DFT results

DFT-HSE06 run on CuScGeSe3 (Cmcm) finished: calculated E_gap = 0.57 eV
DFT-r2SCAN run on Sc5AsS4 (Immm, orthorhombic) (remark: metallic, and in good metals electrons carry most of the heat) finished: Wiedemann–Franz estimate of κe at T = 300 K = 23 W m-1 K-1, B/G = 1.70, speed of longitudinal sound waves = 6.86 km s⁻¹, vt = 3.94 km s⁻¹, mean sound velocity vm = 4.37 km s⁻¹, Debye temperature θD = 495 K, minimal lattice thermal conductivity (k_min) = 1.2 W m-1 K-1
r2SCAN shifted to the HSE06 gap run on V2BaTeO8 (P21/c, monoclinic) finished: zero-frequency electronic refractive index = 2.06, optical permittivity ε_opt = 4.25, refractive index at 589 nm = 2.13, long-wavelength Δn = 0.116, Δn(589 nm) = 0.137, reciprocal dispersive power = 22
DFT-r2SCAN run on Sn3Al3La2 (Pmmm, orthorhombic), 119Sn nuclear gamma resonance (NGR) spectrum finished: average isomer shift relative to CaSnO3 or SnO2 = 2.27 mm/s
r2SCAN+rVV10 run on Sr2La4Bi3N2 (I4/mmm) finished: hyperbolic window width = 0.31 eV, average interband contribution to Im(ε) in the 800–2500 nm range = 3.1
DFT-r2SCAN run on GaCa2Sr (Pnma, orthorhombic) finished: gallium 4s occupation number per atom = 1.7, Ga 4s-band center vs. EF (occupied states) = -5.73 eV, gallium 4p occupation number per atom = 3.7, Ga 4p-band center vs. EF (occupied states) = -1.09 eV
DFT-r2SCAN run on Th3CeN4 (Cmmm, orthorhombic) finished: Fermi-level DOS projected onto Ce 5d orbitals (per eV per Ce atom) = 0.46, Fermi-level DOS projected onto Ce 4f orbitals (per eV per Ce atom) = 0.92, Fermi-level DOS projected onto Th 6d orbitals (per eV per Th atom) = 0.44, Fermi-level DOS projected onto Th 5f orbitals (per eV per Th atom) = 0.26, Fermi-level DOS projected onto N 2p orbitals (per eV per N atom) = 0.054
r2SCAN+rVV10 run on NpNaK2Cl6 (P21/c, monoclinic) finished: net magnetization = 0.16 T
r2SCAN with spin–orbit coupling run on Bi2La4O9 (P1, triclinic) finished: spin splitting ΔEVB = 15 meV, spin-splitting coefficient αVB = 0.14 eV Å, magnitude of the conduction-band spin splitting = 71 meV
DFT-r2SCAN run on CaMgS2O8 (P-3m1, trigonal) finished: second-order elastic constant C11 = 171 GPa, second-order elastic constant C12 = 77.6 GPa, second-order elastic constant C13 = 41.6 GPa, second-order elastic constant C33 = 108 GPa, second-order elastic constant C44 = 41.7 GPa, second-order elastic constant C14 = 18.8 GPa
DFT-r2SCAN run on Cu11Rh (C2/m, monoclinic) finished: ΔHf = 0.00 eV atom⁻¹
DFT-r2SCAN run on Ru4BiGd3O14 (R-3m, rhombohedral) finished: m*_DOS (electrons) = 2.3 m₀, effective DOS Nc (T = 300 K) = 8.6e+19 cm⁻³, separation between the lowest conduction band and the next one of the same spin = 0.09 eV, valence-band hole effective mass = 5.3 m₀, hole DOS effective mass = 5.0 m₀, 300 K effective density of valence-band states NV = 2.8e+20 cm⁻³
r2SCAN+U run on KFe(HSO4)(SO4)·2H2O (P1, triclinic) finished: mh* along a = 10 m₀
DFT-r2SCAN run on AlGa2Au3 (Pmmn, orthorhombic) finished: worst-axis ρ0λ = 15.1 ×10⁻¹⁶ Ω m²
DFT-r2SCAN run on AlGa2RuSc3Ge2 (Amm2, orthorhombic) finished: scandium 3d occupation number per atom = 1.8, Sc 3d-band center vs. EF (occupied states) = -2.16 eV, ruthenium 4d occupation number per atom = 7.6, Ru 4d-band center vs. EF (occupied states) = -2.11 eV, gallium 4s occupation number per atom = 1.0, Ga 4s-band center vs. EF (occupied states) = -7.07 eV
DFT-r2SCAN run on Ti2RhIr5 (Amm2) finished: density of states at the Fermi energy including spin-orbit interaction = 0.80 per eV per atom, E_coh (SOC) = 6.53 eV atom⁻¹
DFT-r2SCAN run on YNd2Rb3O6 (C2/m, monoclinic) finished: me* (12° from [101]) = 0.61 m₀, b-axis electron effective mass = 0.62 m₀, me* (6° from [10−1]) = 0.65 m₀
DFT-r2SCAN run on TiHfGe2O8 (I-4m2, tetragonal) finished: Bader partial charge averaged over Hf sites = 2.79 e, Bader partial charge averaged over Ti sites = 2.42 e, Bader partial charge averaged over Ge sites = 2.47 e, Bader partial charge averaged over O sites = -1.27 e
DFT-r2SCAN run on InNi3Ge2 (P6/mmm, hexagonal) finished: avg. Bader vol. (Ni) = 12.2 Å3, avg. Bader vol. (In) = 19.4 Å3, avg. Bader vol. (Ge) = 16.2 Å3
r2SCAN+rVV10 run on Nb6EuCs2Br18 (R-3, rhombohedral) finished: principal component of the electric field gradient at the cesium site = 2.76 ×10²¹ V/m², EFG asymmetry parameter η at the Cs site = 0.00, Cs quadrupolar coupling constant CQ (absolute value) = 0.229 MHz, highest pure quadrupole resonance frequency of cesium = 0.049 MHz, principal component of the electric field gradient at the europium site = -0.86 ×10²¹ V/m², EFG asymmetry parameter η at the Eu site = 0.00
r2SCAN shifted to the HSE06 gap run on weberite-type InMgNa2F7 finished: direct absorption onset at α = 1 μm⁻¹ = 7.54 eV, calculated excess of the optical onset over the energy gap = 0.12 eV, direct absorption onset at α = 10 μm⁻¹ = 8.09 eV, direct absorption coefficient at 589 nm = 0.00 per μm, maximum theoretical PV efficiency for a 0.5-micrometer-thick absorber (direct absorption only) = 0.0 %
DFT-r2SCAN run on SnAl3Zn4Ba2 (P-4m2, tetragonal) finished: volume-normalised absorption cross-section of a small spherical particle in water over 400–700 nm = 14 μm²/μm³, volume-normalised absorption cross-section of a small spherical particle in water over 700–1350 nm = 7.1 μm²/μm³
DFT-r2SCAN run on AlPd6Ti (P4/mmm, tetragonal) finished: avg. Bader vol. (Ti) = 9.5 Å3, avg. Bader vol. (Pd) = 16.6 Å3, avg. Bader vol. (Al) = 7.7 Å3
r2SCAN+rVV10 run on Sr3Na2Cl8 (C2/m, monoclinic) finished: atomic volume = 30.6 Å³ per atom